DFT results

An F atom (bonded to Si of the surface; one of 2 alike) of reacted SF4 (split into F2S (on Si) and 2 × F (on Si)) on Si(100)-(2×1), with one H on each dimer atom (coverage 0.85 per nm²) was studied in r2SCAN+rVV10 (remark: other products may be lower), where its bond length F-Si (to the surface) equals 1.61 Å and its height above the adsorbate-free surface's top heavy atom equals 2.7 Å.
An F atom (bonded to Si of the surface) of reacted F2 (split into F (on Si) and CH3F (with CH3 from the slab, with no bond to the surface)) on α-cristobalite SiO2(101) with 2.4 OSiMe3 and 2.4 OH per nm² (coverage 0.61 per nm²) was studied in r2SCAN+rVV10 (remark: one of several forms of this termination; other products may be lower), where its bond length F-Si (to the surface) equals 1.60 Å and its height above the adsorbate-free surface's top heavy atom equals -0.2 Å.